| formula | case | functional | result |
|---|---|---|---|
| one H2 molecule on free-standing graphene with a divacancy whose 4 rim atoms each carry one H | at the transition state for passing through | r²SCAN+rVV10 | distance of its centre of mass from the sheet's mid-plane 0.00 Å; lateral distance of its centre of mass from the defect's centre 0.00 Å; acute angle between the molecule's axis and the sheet's normal 87 degrees; Bader charge of the molecule 0.00 e; shortest distance from the molecule's H to the sheet's C 1.88 Å; shortest distance from the molecule's H to the sheet's H 1.63 Å |
| one HF molecule on a suspended h-BN monolayer with an H-passivated 13-atom hole (three rings sharing one B), one H on each of its 9 rim atoms | physically adsorbed | r²SCAN+rVV10 | distance of its centre of mass from the sheet's mid-plane 1.77 Å; lateral distance of its centre of mass from the defect's centre 2.38 Å; angle between the line from the molecule's F to its H and the normal that points away from the sheet 135 degrees; Bader charge of the molecule -0.06 e; shortest distance from the molecule's H to the sheet's N 1.80 Å; F-H bond length in the molecule 0.954 Å |